Computed values

D022 titanium trialuminide (space group I4/mmm, tetragonal) by DFT (PBEsol) → in-plane ρ0 × λ (⊥ c) 14.04 10⁻¹⁶ Ω m², product of resistivity and electron mean free path along the c direction 14.76 10⁻¹⁶ Ω m²
bcc molybdenum, ε_[111] = +2%, uniaxial by revPBE → in-plane ρ0 × λ (⊥ c) 6.259 10⁻¹⁶ Ω m², product of resistivity and electron mean free path along the c direction 6.198 10⁻¹⁶ Ω m², ΔE vs. the undeformed cell 5.279 meV/atom, uniaxial tensile stress (negative in compression) 4.728 GPa
B2 ruthenium monoaluminide (space group Pm-3m, cubic), -3% isotropic strain within the (001) plane by DFT (r2SCAN) → in-plane ρ0 × λ (⊥ c) 5.339 10⁻¹⁶ Ω m², product of resistivity and electron mean free path along the c direction 5.717 10⁻¹⁶ Ω m², ΔE vs. the undeformed cell 29.13 meV/atom, average in-plane stress (tensile positive) -12.05 GPa
AgNiAl3 (space group P3m1, trigonal) by DFT (PBEsol) → in-plane ρ0 × λ (⊥ c) 14.11 10⁻¹⁶ Ω m², product of resistivity and electron mean free path along the c direction 19.22 10⁻¹⁶ Ω m², Poisson's ratio (Voigt–Reuss–Hill average) 0.256, polycrystalline longitudinal sound velocity 6.322 km/s, speed of sound (shear waves, polycrystal) 3.619 km/s, Debye characteristic temperature from elastic data 482.2 K
Pt2Si (space group I4/mmm), -3% biaxial strain in the (001) plane by DFT (r2SCAN) → in-plane ρ0 × λ (⊥ c) 13.22 10⁻¹⁶ Ω m², product of resistivity and electron mean free path along the c direction 6.514 10⁻¹⁶ Ω m², ΔE vs. the undeformed cell 34.93 meV/atom, average in-plane stress (tensile positive) -12.20 GPa
Au (space group Fm-3m), +2% biaxial strain in the (001) plane by PW91 → in-plane ρ0 × λ (⊥ c) 8.686 10⁻¹⁶ Ω m², product of resistivity and electron mean free path along the c direction 8.880 10⁻¹⁶ Ω m², average in-plane stress (tensile positive) 0.424 GPa
NbC (columbium carbide) (space group P-6m2, hexagonal), using the MoC cell parameters by DFT (r2SCAN) → in-plane ρ0 × λ (⊥ c) 6.485 10⁻¹⁶ Ω m², product of resistivity and electron mean free path along the c direction 7.164 10⁻¹⁶ Ω m²
AuAg2Sb (space group P-3m1, trigonal) by DFT (PBE) → in-plane ρ0 × λ (⊥ c) 9.358 10⁻¹⁶ Ω m², product of resistivity and electron mean free path along the c direction 12.93 10⁻¹⁶ Ω m²
Hf2Au (space group I4/mmm, tetragonal), +0.8% isotropic strain within the (001) plane by DFT (PBEsol) → in-plane ρ0 × λ (⊥ c) 18.90 10⁻¹⁶ Ω m², product of resistivity and electron mean free path along the c direction 22.20 10⁻¹⁶ Ω m², ΔE vs. the undeformed cell 1.223 meV/atom, average in-plane stress (tensile positive) 1.122 GPa
beta-brass (CuZn), +2% isotropic strain within the (111) plane by DFT (r2SCAN) → in-plane ρ0 × λ (⊥ c) 7.164 10⁻¹⁶ Ω m², product of resistivity and electron mean free path along the c direction 7.048 10⁻¹⁶ Ω m²
kotulskite (PdTe) (space group P63/mmc) by DFT (PBEsol) → in-plane ρ0 × λ (⊥ c) 11.71 10⁻¹⁶ Ω m², product of resistivity and electron mean free path along the c direction 6.674 10⁻¹⁶ Ω m²
ZnPt (space group P-6m2, hexagonal) by DFT (PBE) → in-plane ρ0 × λ (⊥ c) 7.611 10⁻¹⁶ Ω m², product of resistivity and electron mean free path along the c direction 7.134 10⁻¹⁶ Ω m²
NbC2 (space group P6/mmm) by DFT (PBEsol) → in-plane ρ0 × λ (⊥ c) 4.368 10⁻¹⁶ Ω m², product of resistivity and electron mean free path along the c direction 4.020 10⁻¹⁶ Ω m²
Ti2Cd (space group I4/mmm, tetragonal), +1.6% isotropic strain within the (001) plane by DFT (PBEsol) → in-plane ρ0 × λ (⊥ c) 14.75 10⁻¹⁶ Ω m², product of resistivity and electron mean free path along the c direction 21.99 10⁻¹⁶ Ω m², ΔE vs. the undeformed cell 4.270 meV/atom, average in-plane stress (tensile positive) 2.219 GPa
La2C (space group R-3m, rhombohedral) by DFT (r2SCAN) → in-plane ρ0 × λ (⊥ c) 16.03 10⁻¹⁶ Ω m², product of resistivity and electron mean free path along the c direction 34.49 10⁻¹⁶ Ω m²
AlP2 (space group P6/mmm, hexagonal) by AM05 → in-plane ρ0 × λ (⊥ c) 4.558 10⁻¹⁶ Ω m², product of resistivity and electron mean free path along the c direction 6.183 10⁻¹⁶ Ω m²
Zr2CN (space group P4/mmm, tetragonal) by DFT (PBEsol) → in-plane ρ0 × λ (⊥ c) 11.71 10⁻¹⁶ Ω m², product of resistivity and electron mean free path along the c direction 10.58 10⁻¹⁶ Ω m²
W2Mo (space group P-3m1, trigonal) by DFT (PBE) → in-plane ρ0 × λ (⊥ c) 7.686 10⁻¹⁶ Ω m², product of resistivity and electron mean free path along the c direction 7.370 10⁻¹⁶ Ω m²
Ta (space group Im-3m), -0.5% biaxial strain in the (001) plane by DFT (r2SCAN) → in-plane ρ0 × λ (⊥ c) 4.273 10⁻¹⁶ Ω m², product of resistivity and electron mean free path along the c direction 4.405 10⁻¹⁶ Ω m², ΔE vs. the undeformed cell 0.557 meV/atom, average in-plane stress (tensile positive) -1.024 GPa
β-elemental tin (space group I4_1/amd, tetragonal), biaxially strained by +2.4% in the (001) plane, cell otherwise fixed by DFT (PBEsol) → in-plane ρ0 × λ (⊥ c) 7.981 10⁻¹⁶ Ω m², product of resistivity and electron mean free path along the c direction 9.351 10⁻¹⁶ Ω m², average in-plane stress (tensile positive) 2.559 GPa
beta1-Cu3Al, +1.6% isotropic strain within the (001) plane by DFT (PBEsol) → in-plane ρ0 × λ (⊥ c) 7.088 10⁻¹⁶ Ω m², product of resistivity and electron mean free path along the c direction 7.177 10⁻¹⁶ Ω m², ΔE vs. the undeformed cell 0.260 meV/atom, average in-plane stress (tensile positive) 0.079 GPa
B1 yttrium monosulphide, +1.6% isotropic strain within the (001) plane by DFT (PBE) → in-plane ρ0 × λ (⊥ c) 10.65 10⁻¹⁶ Ω m², product of resistivity and electron mean free path along the c direction 9.972 10⁻¹⁶ Ω m², ΔE vs. the undeformed cell 7.731 meV/atom, average in-plane stress (tensile positive) 3.603 GPa
Y2B (space group R-3m, rhombohedral), using the Y2C cell parameters by DFT (LDA) → in-plane ρ0 × λ (⊥ c) 9.279 10⁻¹⁶ Ω m², product of resistivity and electron mean free path along the c direction 14.87 10⁻¹⁶ Ω m²
In (space group I4/mmm), at 1.5 GPa by AM05 → in-plane ρ0 × λ (⊥ c) 6.430 10⁻¹⁶ Ω m², product of resistivity and electron mean free path along the c direction 7.340 10⁻¹⁶ Ω m²